Task: estimate the rVV10 result for monoclinic CaIn2Cl4 (space group C2/m) (remark: without LO-TO splitting).
Answer: highest phonon wavenumber at q = 0 (without LO–TO splitting) 239 cm^-1

Task: estimate the BEEF-vdW result for tetragonal ScNb2Si (space group P4/mmm) (remark: without LO-TO splitting).
Answer: highest phonon wavenumber at q = 0 (without LO–TO splitting) 333 cm^-1

Q: What does MACE-MPA-0 (machine-learned potential) give for MgRh2B2 (space group I4/mmm) (remark: without LO-TO splitting)?
A: The highest phonon wavenumber at q = 0 (without LO–TO splitting) is 549 cm^-1.

Q: What does DFT-PBEsol give for tetragonal Ag2AuTlTiSe4 (space group P-42m) (remark: without LO-TO splitting)?
A: The highest phonon wavenumber at q = 0 (without LO–TO splitting) is 307 cm^-1.

Q: What does DFT-r2SCAN give for tetragonal In4PBi2Sb (space group P-4m2) (remark: without LO-TO splitting)?
A: The highest phonon wavenumber at q = 0 (without LO–TO splitting) is 261 cm^-1.

Task: estimate the DFT (LDA) result for trigonal sulfur (space group P3221) (uniaxial strain ∥ [0001]: -0.75%) (remark: doubtful: it relaxed to a cell whose proportions differ from the given one's by over 8%; without LO-TO splitting).
Answer: highest phonon wavenumber at q = 0 (without LO–TO splitting) 495 cm^-1
Experiment gives unstrained S (orthorhombic (rhombic), Fddd) a highest zone-centre phonon of 477 cm⁻¹ (100 K, Raman-active Ag internal mode, Raman scattering).

Q: What does DFT-PBEsol give for trigonal CsGeSbI6 (space group P312) (under 2 GPa) (remark: without LO-TO splitting)?
A: The highest phonon wavenumber at q = 0 (without LO–TO splitting) is 174 cm^-1.

Q: What does PET-MAD-S 1.6 (machine-learned potential) give for trigonal In2Al2NSb3 (space group P3m1) (remark: without LO-TO splitting)?
A: The highest phonon wavenumber at q = 0 (without LO–TO splitting) is 527 cm^-1.

Task: estimate the PET-OMat-S (machine-learned potential) result for HfVC (space group Fmmm) (remark: without LO-TO splitting).
Answer: highest phonon wavenumber at q = 0 (without LO–TO splitting) 550 cm^-1

Q: What does CAM-B3LYP+SOC give for tetragonal HfThBr8 (space group I-4m2) (keeping the HfThCl8 lattice) (remark: without LO-TO splitting)?
A: The highest phonon wavenumber at q = 0 (without LO–TO splitting) is 279 cm^-1.

Task: estimate the r²SCAN+rVV10 result for Zr2S3Te (space group P3m1) (-1% biaxial strain in the (0001) plane) (remark: without LO-TO splitting).
Answer: highest phonon wavenumber at q = 0 (without LO–TO splitting) 339 cm^-1

Q: What does DFT-r2SCAN give for trigonal Co2Al2Si (space group P-3m1) (uniaxial strain ∥ [0001]: -2%) (remark: without LO-TO splitting)?
A: The highest phonon wavenumber at q = 0 (without LO–TO splitting) is 424 cm^-1.

Task: estimate the PET-OMAD-S (machine-learned potential) result for tetragonal SrZnCuGe2 (space group I-4m2) (remark: without LO-TO splitting).
Answer: highest phonon wavenumber at q = 0 (without LO–TO splitting) 224 cm^-1

Q: What does DFT-r2SCAN give for tetragonal Zr5Cr (space group P4/mmm) (remark: without LO-TO splitting)?
A: The highest phonon wavenumber at q = 0 (without LO–TO splitting) is 190 cm^-1.

Task: estimate the rVV10 result for monoclinic SnPtS3Se (space group Cm) (+3% strain along the [001] axis, no transverse cell relaxation) (remark: without LO-TO splitting).
Answer: highest phonon wavenumber at q = 0 (without LO–TO splitting) 297 cm^-1

Task: estimate the PET-OMAD-S (machine-learned potential) result for tetragonal MgScNO (space group P4/mmm) (under 2.5 GPa) (remark: without LO-TO splitting).
Answer: highest phonon wavenumber at q = 0 (without LO–TO splitting) 554 cm^-1